{"formula": "lanthanum iron germanide LaFeGe₃", "sg": "I4mm, tetragonal", "case": "-0.75% biaxial strain parallel to (001)", "xc": "r²SCAN", "density of states within about 0.2 eV of the Fermi energy [states/eV per atom]": 0.474, "energy difference ΔE with respect to the unstrained lattice [meV per atom]": 1.319, "average in-plane stress (tensile positive) [GPa]": -1.543}